Mg substituting for Zn in CrRu2Zn (space group P4/mmm) (25% Mg) was studied in DFT-r2SCAN, where its DOS within ~0.4 eV of E_F equals 0.765 states/eV per atom.

A silver-on-platinum substitution (AgPt) in In3Pt2 (space group P-3m1, #164) (16.7% Ag substitution) was studied in OFR2, where its DOS within ~0.4 eV of E_F equals 0.264 states/eV per atom.

Within DFT-r2SCAN, CuZr5Sb3 (space group P6_3/mcm, #193) is found to have a DOS within ~0.4 eV of E_F of 0.550 states/eV per atom.

Within DFT-r2SCAN, a gold-on-palladium substitution (AuPd) in Heusler InPd2Sc (1 in every 16 substituted) is found to have a DOS within ~0.4 eV of E_F of 0.482 states/eV per atom.

Hf substituting for Ca in Ca2Rh3CuSb4 (space group C222) (1 in 6) was studied in DFT-PBEsol, where its DOS within ~0.4 eV of E_F equals 0.531 states/eV per atom.

Within r2SCAN-L, In substituting for Ti (12-fold site) in Ti5Se4 (space group I4/m) (1 in 15) is found to have a DOS within ~0.4 eV of E_F of 0.724 states/eV per atom.

A neutral Ba-on-Na antisite (8-fold site) in Na16Ba6N (space group Im-3m) (46-atom cell) was studied in r2SCAN+SOC, where its DOS within ~0.4 eV of E_F equals 0.760 states/eV per atom.

B2 PdCu (space group Pm-3m) was studied in DFT-PBEsol, where its DOS within ~0.4 eV of E_F equals 1.097 states/eV per atom.

A ruthenium-on-niobium substitution (RuNb) in 1T-niobium disulphide (space group P-3m1, #164) (1 in every 9 substituted) was studied in rVV10, where its DOS within ~0.4 eV of E_F equals 0.431 states/eV per atom.

Sn2Ag3Cu3 (space group Pmm2, #25) was studied in DFT-PBEsol, where its DOS within ~0.4 eV of E_F equals 0.261 states/eV per atom.

Within mBEEF, rock-salt scandium monosulphide is found to have a DOS within ~0.4 eV of E_F of 0.556 states/eV per atom.

Within r2SCAN+rVV10, a molybdenum-on-iron substitution (MoFe) in L12 Pd3Fe (1 in every 8 substituted) is found to have a DOS within ~0.4 eV of E_F of 0.701 states/eV per atom, a spin polarization near the Fermi level of -39.53 % and a maximum atom-resolved spin moment of 3.638 Bohr magnetons.

Ni3SiGe3 (space group Cm, #8) was studied in DFT-PBEsol, where its DOS within ~0.4 eV of E_F equals 0.354 states/eV per atom and its energy of mixing ΔE_mix (reference states: Ni3Si4 and Ni3Ge4, both in space group R-3m) equals -0.968 meV/atom.

Ti6CuAl (space group P-6m2) was studied in DFT-PBEsol, where its DOS within ~0.4 eV of E_F equals 1.279 states/eV per atom.

A neutral Ca-on-Al antisite (next to 6 Al and 4 Ni) in CaNi5Al7 (space group Imm2) (26-atom cell) was studied in DFT-PBEsol, where its DOS within ~0.4 eV of E_F equals 0.512 states/eV per atom.

A neutral copper-on-rhodium antisite defect (CuRh) (site 1 of 3) in Al8Cu2Ni3Rh3 (space group P4/mmm, #123) (32 atoms per supercell) was studied in AM05, where its DOS within ~0.4 eV of E_F equals 0.350 states/eV per atom.

MoHf4Ge3 (space group C2/c, #15) was studied in DFT-PBEsol, where its DOS within ~0.4 eV of E_F equals 0.546 states/eV per atom.

A neutral palladium self-interstitial (Pd_i) in AuPd2Se3 (space group P-3m1, #164) (36 atoms per supercell) was studied in TM, where its DOS within ~0.4 eV of E_F equals 0.351 states/eV per atom.

A carbon-on-silicon substitution (CSi) (site 1 of 7) in ordered Sn0.25Ge0.3125Si0.4375 (space group Cm, #8) (1 in every 14 substituted) was studied in DFT-PBEsol, where its DOS within ~0.4 eV of E_F equals 0.118 states/eV per atom.

Within revTPSS, Zr6CN5 (space group C2/m, #12) is found to have a DOS within ~0.4 eV of E_F of 0.286 states/eV per atom.

Ga2Pd2MgCa (space group P-3m1, #164) was studied in DFT-HSE06 (remark: doubtful), where its DOS within ~0.4 eV of E_F equals 0.365 states/eV per atom.

Within DFT-HSE06, S substituting for C in La2Ru2CGe2 (space group C2/m) (1 in 4) is found to have a DOS within ~0.4 eV of E_F of 0.382 states/eV per atom.

An aluminum-on-cobalt substitution (AlCo) (11-fold site) in Co2CuGe2 (space group P2/c, #13) (1 in every 12 substituted) was studied in r2SCAN+rVV10, where its DOS within ~0.4 eV of E_F equals 0.456 states/eV per atom, its spin polarization near the Fermi level equals -5.18 %, its net spin magnetisation per cell equals 4.152 Bohr magnetons and its maximum atom-resolved spin moment equals 0.884 Bohr magnetons.

A neutral vacancy on the selenium sublattice (VSe) in Y4SiSeS2 (space group P2/m, #10) (32 atoms per supercell) was studied in DFT-HSE06, where its DOS within ~0.4 eV of E_F equals 0.293 states/eV per atom.

Within r2SCAN+rVV10, Ni2VTiSi4 (space group I4/mmm, #139) is found to have a DOS within ~0.4 eV of E_F of 0.572 states/eV per atom.

ZnFe2MnN (space group P4/mmm, #123) was studied in DFT-r2SCAN, where its DOS within ~0.4 eV of E_F equals 0.508 states/eV per atom, its spin polarization near the Fermi level equals -64.26 % and its maximum atom-resolved spin moment equals 3.228 Bohr magnetons.

A neutral indium-on-bismuth antisite defect (InBi) in BiCuAuIn (space group P3m1, #156) (36 atoms per supercell) was studied in DFT-HSE06, where its DOS within ~0.4 eV of E_F equals 0.311 states/eV per atom.

Within BEEF-vdW, a neutral Sc vacancy in ScNi2Si (space group P63/mmc) (32-atom cell) is found to have a DOS within ~0.4 eV of E_F of 0.579 states/eV per atom.

An aluminum-on-germanium substitution (AlGe) in Rh3BaGe2 (space group P6/mmm, #191) (1 in every 12 substituted) was studied in DFT-r2SCAN, where its DOS within ~0.4 eV of E_F equals 0.360 states/eV per atom.

HfV2Ga4 (space group I4/mmm) was studied in DFT-HSE06, where its DOS within ~0.4 eV of E_F equals 0.307 states/eV per atom.

A neutral nickel-on-silver antisite defect (NiAg) in Al4AgNi3 (space group P4/mmm, #123) (32 atoms per supercell) was studied in DFT-r2SCAN, where its DOS within ~0.4 eV of E_F equals 0.379 states/eV per atom.

A bismuth-on-palladium substitution (BiPd) in SnPdF6 (space group P-31c, #163) (1 in every 6 substituted) was studied in DFT-PBEsol, where its DOS within ~0.4 eV of E_F equals 0.496 states/eV per atom.